First-principles data

At the RPBE ΔSCF on r²SCAN+rVV10 geometries level, a surface Ni atom (bonded to H and 4 Si, and to Si of the adsorbate; 0.1 Å above the adsorbate-free surface's top heavy atom) beside reacted SiH3Cl (split into SiH3 (on Ni and Si) and Cl (on Si)) on bare NiSi(010), in the setting Pnma, whose b is the shortest axis (coverage 0.89 per nm²) (remark: its lab check passed, but had no case like this; the thin slab distorts; the surface is metastable, as it has a lower form; other products may be lower) shows a Ni 2p3/2 CLS relative to the substrate component of -0.45 eV.